{"compound": "BiSbSe3", "space_group": "Cc", "method": "WC", "remark": "doubtful: the gap is so narrow that the bands may be inverted", "directional harmonic mean hole mass ⟨1/m_h*⟩⁻¹ [m_e]": 0.517}
{"compound": "LaScBi2O6", "space_group": "R3", "method": "GGA-PBE", "remark": "doubtful", "directional harmonic mean hole mass ⟨1/m_h*⟩⁻¹ [m_e]": 2.321}
{"compound": "monoclinic Sc2GaBiO6", "space_group": "Cm", "method": "GGA-PBEsol", "remark": "doubtful", "directional harmonic mean hole mass ⟨1/m_h*⟩⁻¹ [m_e]": 1.632}
{"compound": "Ruddlesden-Popper strontium orthotitanate", "method": "WC", "directional harmonic mean hole mass ⟨1/m_h*⟩⁻¹ [m_e]": 1.404}
{"compound": "hexagonal InBNAs", "space_group": "P-6m2", "method": "vdW-DF-cx", "directional harmonic mean hole mass ⟨1/m_h*⟩⁻¹ [m_e]": 1.017}
{"compound": "tetragonal Cu2InAlTe4", "space_group": "I-4", "system": "+2.4% strain along the [110] axis, no transverse cell relaxation", "method": "GGA-PBEsol", "directional harmonic mean hole mass ⟨1/m_h*⟩⁻¹ [m_e]": 0.133, "strain energy [meV atom⁻¹]": 4.205, "longitudinal stress in uniaxial tension (+) or compression (−) [GPa]": 2.073}
{"compound": "Ge3SiO8", "space_group": "Immm", "method": "LDA", "directional harmonic mean hole mass ⟨1/m_h*⟩⁻¹ [m_e]": 1.240}
{"compound": "SnSb2Te4", "system": "sheet", "method": "LDA", "directional harmonic mean hole mass ⟨1/m_h*⟩⁻¹ [m_e]": 0.131}
{"compound": "NaZnHCl2", "space_group": "Pmmm", "system": "at 5 GPa", "method": "GGA-PBEsol", "directional harmonic mean hole mass ⟨1/m_h*⟩⁻¹ [m_e]": 1.070}
{"compound": "Na3Cl2Br", "space_group": "Immm", "method": "GGA-PBE", "remark": "doubtful", "directional harmonic mean hole mass ⟨1/m_h*⟩⁻¹ [m_e]": 1.367}
{"compound": "monoclinic ordered In0.5Al1.5O3", "space_group": "Cm", "system": "+1% equibiaxial strain in (001), other strain components zero", "method": "GGA-PBE", "remark": "doubtful", "directional harmonic mean hole mass ⟨1/m_h*⟩⁻¹ [m_e]": 3.447}
{"compound": "AlN", "space_group": "P63/mmc", "method": "rVV10", "directional harmonic mean hole mass ⟨1/m_h*⟩⁻¹ [m_e]": 1.984}
{"compound": "tetragonal AlIn2GaAs4", "space_group": "P-42m", "method": "rSCAN", "directional harmonic mean hole mass ⟨1/m_h*⟩⁻¹ [m_e]": 0.117}
{"compound": "tetragonal potassium tetrafluoroaluminate", "space_group": "I-4m2", "method": "revPBE", "directional harmonic mean hole mass ⟨1/m_h*⟩⁻¹ [m_e]": 4.705}
{"compound": "tetragonal ordered Sn0.25Ge0.125Si0.625", "space_group": "P-42m", "method": "r²SCAN", "directional harmonic mean hole mass ⟨1/m_h*⟩⁻¹ [m_e]": 0.156, "modulus of rigidity (Hill average) [GPa]": 51.84, "Young's modulus (Voigt–Reuss–Hill average) [GPa]": 126.5, "stiffness matrix element C11 [GPa]": 126.2, "stiffness matrix element C12 [GPa]": 49.15}
{"compound": "trigonal titanium orthosilicate", "space_group": "P-3m1", "method": "r²SCAN", "directional harmonic mean hole mass ⟨1/m_h*⟩⁻¹ [m_e]": 1.167}
{"compound": "orthorhombic Pb3HfSn2O9", "space_group": "Cmmm", "system": "same cell size and shape as Pb3HfTi2O9", "method": "r²SCAN", "remark": "doubtful", "directional harmonic mean hole mass ⟨1/m_h*⟩⁻¹ [m_e]": 0.558}
{"compound": "monoclinic silica", "space_group": "Cc", "system": "uniaxial strain ∥ [010]: +1%", "method": "PBEsol+D3(BJ)", "remark": "doubtful", "directional harmonic mean hole mass ⟨1/m_h*⟩⁻¹ [m_e]": 2.886}
{"compound": "rhombohedral zinc metasilicate", "space_group": "R32", "system": "uniaxial strain ∥ [0001]: -3%", "method": "GGA-PBEsol", "remark": "doubtful", "directional harmonic mean hole mass ⟨1/m_h*⟩⁻¹ [m_e]": 1.276}
{"compound": "rhombohedral ordered Sc0.8In0.2N", "space_group": "R-3m", "system": "+3% isotropic strain within the (0001) plane", "method": "LDA", "directional harmonic mean hole mass ⟨1/m_h*⟩⁻¹ [m_e]": 0.606}
{"compound": "monoclinic sodium carbonate", "space_group": "C2/m", "system": "+2% equibiaxial strain in (010), other strain components zero", "method": "GGA-PBEsol", "remark": "doubtful", "directional harmonic mean hole mass ⟨1/m_h*⟩⁻¹ [m_e]": 2.976}
{"compound": "monoclinic InGaAl2O6", "space_group": "Cm", "method": "GGA-PBE", "directional harmonic mean hole mass ⟨1/m_h*⟩⁻¹ [m_e]": 4.840}
{"compound": "tetragonal Sr2ZrTiO6", "space_group": "I4/m", "system": "+1.5% isotropic strain within the (110) plane", "method": "GGA-PBE", "remark": "doubtful", "directional harmonic mean hole mass ⟨1/m_h*⟩⁻¹ [m_e]": 2.104}
{"compound": "tetragonal Cu2ZnHfSe4", "space_group": "I-42m", "method": "GGA-PBEsol", "remark": "doubtful", "directional harmonic mean hole mass ⟨1/m_h*⟩⁻¹ [m_e]": 1.668}
{"compound": "orthorhombic vanadium pentoxide", "space_group": "Pmmn", "system": "uniaxial strain ∥ [100]: -1%", "method": "LDA", "directional harmonic mean hole mass ⟨1/m_h*⟩⁻¹ [m_e]": 1.786, "strain energy [meV atom⁻¹]": 0.832, "longitudinal stress in uniaxial tension (+) or compression (−) [GPa]": -2.245}
{"compound": "tetragonal potassium tetrathiophosphate", "space_group": "I-42m", "method": "GGA-PBE", "remark": "doubtful", "directional harmonic mean hole mass ⟨1/m_h*⟩⁻¹ [m_e]": 5.812}
{"compound": "wurtzite cadmium selenide", "space_group": "P63mc", "lab value": "hole mass = 0.6 m_e (density-of-states)", "method": "GGA-PBE", "directional harmonic mean hole mass ⟨1/m_h*⟩⁻¹ [m_e]": 0.171}
{"compound": "monoclinic Ca5CdO6", "space_group": "Cm", "system": "uniaxial strain ∥ [100]: -1.5%", "method": "GGA-PBEsol", "remark": "doubtful", "directional harmonic mean hole mass ⟨1/m_h*⟩⁻¹ [m_e]": 2.063}
{"compound": "Sc2InAl2N5", "space_group": "Immm", "system": "+3% uniaxial strain along [100], other dimensions held", "method": "GGA-PBEsol", "directional harmonic mean hole mass ⟨1/m_h*⟩⁻¹ [m_e]": 0.575, "strain energy [meV atom⁻¹]": 12.47, "longitudinal stress in uniaxial tension (+) or compression (−) [GPa]": 12.59}
{"compound": "orthorhombic Ge2N2O", "space_group": "Cmc21", "method": "r²SCAN", "directional harmonic mean hole mass ⟨1/m_h*⟩⁻¹ [m_e]": 1.485}
{"compound": "CdSnSi2O7", "space_group": "C2", "system": "-1.5% biaxial strain in the (001) plane", "method": "GGA-PBEsol", "directional harmonic mean hole mass ⟨1/m_h*⟩⁻¹ [m_e]": 1.998}
{"compound": "trigonal Pb2GeS2Se", "space_group": "P3m1", "method": "revPBE", "directional harmonic mean hole mass ⟨1/m_h*⟩⁻¹ [m_e]": 0.218}